With r²SCAN, we obtain for TiCo4Ge6(001) surface in I-42m, tetragonal (12.7 Å thick layer) a density of states N(E) averaged over approximately EF ± 0.2 eV of 0.571 states/eV per atom.
Calculations on Y6Ru5Ag(001) surface in Immm, orthorhombic (7.2 Å thick layer) with HSE06 yield a density of states N(E) averaged over approximately EF ± 0.2 eV of 0.662 states/eV per atom.
Calculations on ZrRhCuIn(110) surface in F-43m, cubic (11.3 Å thick layer) with HSE06 yield a density of states N(E) averaged over approximately EF ± 0.2 eV of 0.462 states/eV per atom.
Calculations on SrNiCuSi(11-20) surface in P-6m2, hexagonal (8.1 Å thick layer) with GAM yield a density of states N(E) averaged over approximately EF ± 0.2 eV of 0.686 states/eV per atom.
With HSE06, we obtain for Nb2Ir2In(100) surface in P4/mbm, tetragonal (3.8 Å thick layer) a density of states N(E) averaged over approximately EF ± 0.2 eV of 0.690 states/eV per atom.
Calculations on β-diniobium carbide(10-10) surface (10.9 Å thick layer) with HSE06 yield a density of states N(E) averaged over approximately EF ± 0.2 eV of 0.402 states/eV per atom.
Calculations on the (110) surface of Ni5Cu in P4/mmm (6.9 Å film) with PBEsol yield a density of states N(E) averaged over approximately EF ± 0.2 eV of 1.623 states/eV per atom, a spin polarization near the Fermi level of -77.63 % and a largest on-site spin moment of 0.725 μ_B.
Calculations on RuCo2Ni2Al5(010) surface in Amm2, orthorhombic (4.0 Å thick layer) with vdW-DF2 yield a density of states N(E) averaged over approximately EF ± 0.2 eV of 0.874 states/eV per atom, a spin polarization near the Fermi level of -20.22 % and a largest on-site spin moment of 1.130 μ_B.
Calculations on a (10-10) thin film of MgPd3Cu2 (t_film ≈ 7 Å, surface ∥ parent {211}_cubic) with mBEEF yield a density of states N(E) averaged over approximately EF ± 0.2 eV of 0.289 states/eV per atom.
With HSE06, we obtain for SrPt2In2 in P21/m, monoclinic a density of states N(E) averaged over approximately EF ± 0.2 eV of 0.400 states/eV per atom.
Calculations on Au2In2Bi(100) surface in Cmc21, orthorhombic (8.6 Å thick layer) with PBEsol yield a density of states N(E) averaged over approximately EF ± 0.2 eV of 0.374 states/eV per atom.
With HSE06, we obtain for BaY3Ru in P63/mmc, hexagonal a density of states N(E) averaged over approximately EF ± 0.2 eV of 0.827 states/eV per atom.
With LDA, we obtain for LaRhGa(100) surface in P4/nmm, tetragonal (10.7 Å thick layer) a density of states N(E) averaged over approximately EF ± 0.2 eV of 0.859 states/eV per atom.
Calculations on a (001) film of Cu2Al (about 8 Å thick ({0001} on the underlying hexagonal axes), with Sn for the outermost Al) with HSE06 yield a density of states N(E) averaged over approximately EF ± 0.2 eV of 0.279 states/eV per atom.
Calculations on Pt7Sn3(100) surface in C2/m, monoclinic (7.6 Å thick layer) with HSE06 yield a density of states N(E) averaged over approximately EF ± 0.2 eV of 0.348 states/eV per atom.
Calculations on FeSi-type PtAl(001) surface (4.9 Å thick layer) with r²SCAN (remark: doubtful) yield a density of states N(E) averaged over approximately EF ± 0.2 eV of 0.362 states/eV per atom.